Q: What does r²SCAN give for Mn3Pt12Al (P4/mmm)?
A: The net magnetic moment is 0.9 μB/atom.

Task: estimate the r2SCAN+U result for YAgNiF6 (P-31c).
Answer: net magnetic moment 0.0 μB/atom

Task: estimate the r2SCAN+rVV10 result for Cs2YbCuCl6 (Fm-3m).
Answer: net magnetic moment 0.1 μB/atom

Task: estimate the r2SCAN+rVV10 result for Rb2EuCl5 (Pnma).
Answer: net magnetic moment 0.8 μB/atom

Q: What does r2SCAN+rVV10 give for Rb2YUS4 (P2/m)?
A: The net magnetic moment is 0.4 μB/atom.

Task: estimate the r²SCAN result for Sc5Ga2As2 (Cmce).
Answer: net magnetic moment 0.1 μB/atom

Task: estimate the r2SCAN+U+rVV10 result for KCuMgCl5 (C2/c).
Answer: net magnetic moment 0.0 μB/atom

Q: What does r2SCAN+U give for Cs3K2NpF9 (P-3m1)?
A: The net magnetic moment is 0.2 μB/atom.